{"compound": "Mo at the Al site near the interface of a-Al2O3 on ML MoS2", "system": "2.3 Å deep in the a-Al2O3 layer measured from interface 1, bonded to 4 O", "method": "TASK", "remark": "one site in one model; one charge is only metastable; the same calculation in HSE06 missed its lab check", "Fermi level at the +1/0 charge-state crossover, relative to the monolayer MoS2 VBM [eV]": 2.14}
{"compound": "an O vacancy near the interface of amorphous HfO2 on monolayer MoS2", "system": "4.3 Å into the amorphous HfO2 from interface 2, at a site bonded to 4 Hf", "method": "TASK", "remark": "one site in one model; one charge is only metastable; includes a wider rearrangement of the stack; not converged with the cell's size; a lower structure may be missing; the same calculation in HSE06 missed its lab check", "Fermi level at the +2/+1 charge-state crossover, relative to the monolayer MoS2 VBM [eV]": 3.81}
{"compound": "molybdenum vacancy close to the a-SiO2/ML-MoS2 interface", "system": "distance 3.1 Å from interface 1 into the MoS2 monolayer, site bonded to 6 S atoms", "method": "HSE06+D3(BJ)", "remark": "one site in one model; a broken-symmetry spin state; this method missed its lab check", "Fermi level at the +1/0 charge-state crossover, relative to the monolayer MoS2 VBM [eV]": 0.08, "adiabatic (+1/0) trap level below the monolayer MoS2 conduction band [eV]": 2.04, "trap energy ET − EV for the +1/0 transition, with respect to the a-SiO2 valence band [eV]": 2.78, "E_CBM(a-SiO2) − ε(+1/0) [eV]": 4.69}